{"compound": "C12H12BrPS", "space_group": "P-1", "method": "r2SCAN+rVV10", "nearest-neighbour C–H distance [Å]": 1.08, "shortest C–C bond length [Å]": 1.35, "nearest-neighbour C–P distance [Å]": 1.78, "nearest-neighbour C–Br distance [Å]": 1.87, "nearest-neighbour P–S distance [Å]": 1.96}
{"compound": "rhombohedral CaLa4Y3Se8", "space_group": "R-3m", "method": "r2SCAN+rVV10", "nearest-neighbour Y–Se distance [Å]": 2.88, "nearest-neighbour Ca–Se distance [Å]": 2.89, "nearest-neighbour La–Se distance [Å]": 3.04}
{"compound": "monoclinic Ca2Ag3Au2", "space_group": "C2/m", "method": "DFT (r2SCAN)", "shortest Au–Au bond length [Å]": 2.77, "shortest Ag–Ag bond length [Å]": 2.80, "nearest-neighbour Ag–Au distance [Å]": 2.82, "nearest-neighbour Ca–Au distance [Å]": 2.93}
{"compound": "tetragonal MgCr2Pd9", "space_group": "P4/mmm", "method": "DFT (r2SCAN)", "nearest-neighbour Cr–Pd distance [Å]": 2.74, "shortest Pd–Pd bond length [Å]": 2.75, "nearest-neighbour Mg–Pd distance [Å]": 2.76}
{"compound": "monoclinic Na3CaPu2S6", "space_group": "C2/m", "method": "DFT (r2SCAN)", "nearest-neighbour Pu–S distance [Å]": 2.74, "nearest-neighbour Ca–S distance [Å]": 2.84, "nearest-neighbour Na–S distance [Å]": 2.88}
{"compound": "Dy3CuGeS7", "space_group": "P63", "method": "DFT (r2SCAN)", "nearest-neighbour Ge–S distance [Å]": 2.19, "nearest-neighbour Cu–S distance [Å]": 2.22, "nearest-neighbour Dy–S distance [Å]": 2.73}
{"compound": "monoclinic Cs3RbAg2Sb2", "space_group": "Pm", "method": "r2SCAN+rVV10", "nearest-neighbour Ag–Sb distance [Å]": 2.69, "nearest-neighbour Cs–Sb distance [Å]": 3.80, "nearest-neighbour Cs–Rb distance [Å]": 3.82, "nearest-neighbour Rb–Sb distance [Å]": 3.82, "nearest-neighbour Cs–Ag distance [Å]": 3.86}
{"compound": "C10H11N3O", "space_group": "Cc", "method": "r2SCAN+rVV10", "nearest-neighbour H–N distance [Å]": 1.04, "nearest-neighbour C–H distance [Å]": 1.08, "nearest-neighbour C–O distance [Å]": 1.23, "nearest-neighbour C–N distance [Å]": 1.29, "shortest C–C bond length [Å]": 1.35}
{"compound": "monoclinic La2WMoC3", "space_group": "Cm", "method": "DFT (r2SCAN)", "nearest-neighbour W–C distance [Å]": 2.04, "nearest-neighbour Mo–C distance [Å]": 2.06, "nearest-neighbour La–C distance [Å]": 2.58}
{"compound": "monoclinic V5Se8", "space_group": "C2/m", "method": "DFT (r2SCAN)", "nearest-neighbour V–Se distance [Å]": 2.42}
{"compound": "Sr2Pd3CuSb4", "space_group": "P-4m2", "method": "DFT (r2SCAN)", "nearest-neighbour Pd–Sb distance [Å]": 2.66, "nearest-neighbour Cu–Sb distance [Å]": 2.69, "nearest-neighbour Sr–Pd distance [Å]": 3.48}
{"compound": "orthorhombic Mg13Ga3", "space_group": "Amm2", "method": "DFT (r2SCAN)", "shortest Ga–Ga bond length [Å]": 2.70, "nearest-neighbour Mg–Ga distance [Å]": 2.86, "shortest Mg–Mg bond length [Å]": 2.97}
{"compound": "trigonal Sr6RhPt2", "space_group": "P-31m", "method": "DFT (r2SCAN)", "nearest-neighbour Sr–Rh distance [Å]": 3.01, "nearest-neighbour Sr–Pt distance [Å]": 3.02}
{"compound": "orthorhombic Sr2Rh5Bi4", "space_group": "Fmmm", "method": "DFT (r2SCAN)", "nearest-neighbour Rh–Bi distance [Å]": 2.67, "nearest-neighbour Sr–Bi distance [Å]": 3.47}
{"compound": "BiCrF6", "space_group": "R-3", "method": "r2SCAN+U", "nearest-neighbour Cr–F distance [Å]": 1.91, "nearest-neighbour Bi–F distance [Å]": 2.27}
{"compound": "LiCdPuO5", "space_group": "C2/c", "method": "r2SCAN+U", "nearest-neighbour Pu–O distance [Å]": 1.82, "nearest-neighbour Li–O distance [Å]": 1.94, "nearest-neighbour Cd–O distance [Å]": 2.09}
{"compound": "monoclinic K3Ce2USe6", "space_group": "C2/m", "method": "r2SCAN+rVV10", "nearest-neighbour U–Se distance [Å]": 2.97, "nearest-neighbour Ce–Se distance [Å]": 2.99, "nearest-neighbour K–Se distance [Å]": 3.31}
{"compound": "LaEuTe4", "space_group": "P4mm", "method": "r2SCAN+rVV10", "shortest Te–Te bond length [Å]": 3.16, "nearest-neighbour Eu–Te distance [Å]": 3.26, "nearest-neighbour La–Te distance [Å]": 3.26}
{"compound": "monoclinic C5H13NO", "space_group": "P21/c", "method": "r2SCAN+rVV10", "nearest-neighbour H–O distance [Å]": 0.99, "nearest-neighbour H–N distance [Å]": 1.02, "nearest-neighbour C–H distance [Å]": 1.09}
{"compound": "monoclinic SrMgZn", "space_group": "P21/c", "method": "DFT (r2SCAN)", "shortest Zn–Zn bond length [Å]": 2.75, "nearest-neighbour Mg–Zn distance [Å]": 2.87, "nearest-neighbour Sr–Zn distance [Å]": 3.25}
{"compound": "KTbP2O7·2H2O", "space_group": "P21/c", "method": "DFT (r2SCAN)", "nearest-neighbour H–O distance [Å]": 0.97, "nearest-neighbour P–O distance [Å]": 1.51, "nearest-neighbour Tb–O distance [Å]": 2.26, "nearest-neighbour K–O distance [Å]": 2.69}
{"compound": "tetragonal Sc3CuZn2", "space_group": "P4/mmm", "method": "DFT (r2SCAN)", "nearest-neighbour Sc–Cu distance [Å]": 2.82, "nearest-neighbour Sc–Zn distance [Å]": 2.87}
{"compound": "monoclinic P2Se", "space_group": "C2/m", "method": "r2SCAN+rVV10", "shortest P–P bond length [Å]": 2.25, "nearest-neighbour P–Se distance [Å]": 2.30}
{"compound": "orthorhombic H5BNCl", "space_group": "Cmc21", "method": "r2SCAN+rVV10", "nearest-neighbour N–H distance [Å]": 1.02, "nearest-neighbour H–B distance [Å]": 1.20, "nearest-neighbour B–Cl distance [Å]": 1.92}